Simulation summary

Crystal & Symmetry & Case & Theory & Vacuum work function [eV] \\
\hline
ZrMoS$_{4}$ (zirconium molybdenum sulfide) & Pmma & 2D sheet, layer number N = 1 & PBE+D3(BJ) & 6.11 \\